r²SCAN gives Ru₂YBP (Cmcm) a calculated band gap of 0.0 eV. r²SCAN predicts that a neutral S vacancy (site 3 of 5) in MgZn5S5Se (P3m1) (36-atom cell, from the pure elements) has a formation energy of 4.3 eV. PBEsol+DMFT predicts that V₃AsN (Cmcm) has a largest lasting moment of a d shell in the paramagnet of 0.278 μB, a largest instantaneous moment of a d shell of 1.863 μB and a mass enhancement of the quasiparticles of 1.365. HISS gives the (11-20) surface plane of ZnPd₄Sc₂Y (R-3m) (6.8 Å slab) a calculated band gap of 0.0 eV. r2SCAN+SOC predicts that the (110) surface plane of Ti₂Te (I4/mmm) (12.3 Å slab) (remark: doubtful: it includes the strain energy of another functional's geometry) has a surface energy of 1.1 J/m2. PBEsol predicts that the (11-20) surface plane of Mo₃TaC₂N₂ (P-6m2) (7.2 Å slab) has a work function of 4.1 eV. r²SCAN gives Ru substituting for Ge in Zr3GeO8 (I-42m) (1 in 4) a substitution energy of 4.0 eV. r2SCAN+rVV10 gives Pb substituting for Bi (5-fold site) in BiAt (C2/m) (1 in 12) (remark: doubtful: the moment doesn't fit the electron count, so bands are partly filled on this k-mesh) a net spin moment of the cell of 0.783 μB and a largest spin moment on one atom of 0.215 μB. r2SCAN+rVV10 gives the (110) surface of Zr2AgIn (P4/mmm) (8.8 Å film) a calculated band gap of 0.0 eV. PBEsol predicts that the (100) surface of Zr5Cu2Al (I4/mmm) (4.3 Å film) has a density of states within about 0.2 eV of the Fermi level of 1.122 states/eV per atom. r2SCAN+SOC gives Pb substituting for Ge in V₅BGe₃ (P6₃/mcm) (16.7% Pb doping) a density of states within about 0.4 eV of the Fermi level of 0.731 states/eV per atom. PBEsol predicts that LuNiIn2 (Cmcm) has a bulk modulus of 96 GPa. r2SCAN+D3(BJ)-ATM+SOC predicts that the (001) surface of LuNbO4 (C2/m) (13.5 Å film) (remark: doubtful: it includes the strain energy of another functional's geometry) has a surface energy of 1.2 J/m2. HSE06 gives the (110) surface of GdP (Fm-3m) (10.0 Å film) a work function of 3.8 eV. PBEsol gives BiLa₆Se₅ (C2/m) an elastic Debye temperature of 243.5 K. HSE06 predicts that a slab model of the (101) surface of Au₄Rh (thickness ≈ 10 Å, indexed as {531} in the underlying cubic cell, Cu substituted for the outermost Au) has a calculated band gap of 0.0 eV. r2SCAN+rVV10 gives Sn substituting for Ga in GaMoTa₂ (P4/mmm) (substituted fraction x = 1/8) a substitution energy of 0.9 eV. MS-PBEl predicts that the (100) surface of Fe3Ir (Pmmn) (6.0 Å film) has a spin polarisation near the Fermi level of -19.81 % and a largest spin moment on one atom of 2.731 μB. PBEsol gives Cu substituting for Ni in MnFePtNi (Imm2) (1 in 8) a substitution energy of 0.3 eV. HISS+SOC gives the (100) surface plane of TaZrScO₆ (P4₂nm) (9.6 Å slab) (remark: doubtful: it includes the strain energy of another functional's geometry) a surface energy of 1.3 J/m2. PET-MAD-S 1.6 (machine-learned potential) gives a neutral C-on-Si antisite (site 2 of 6) in SnSi6C (P3m1) (32-atom cell, from the pure elements) a formation energy of 1.2 eV. MACE-MPA-0 (machine-learned potential) gives Si₂GeN₄ (P2₁/m) a formation energy of -0.8 eV/atom. optB86b-vdW gives Cd substituting for Al in ordered In₀.₆Al₀.₄P (C2/m) (substituted fraction x = 1/6) a density of states within about 0.4 eV of the Fermi level of 0.458 states/eV per atom. PBEsol gives a neutral Na vacancy (site 1 of 2) in AgScNa₂Cl₆ (R3) (simulation box of 30 atoms) a net spin moment of the cell of 1 μB and a largest spin moment on one atom of 0.178 μB.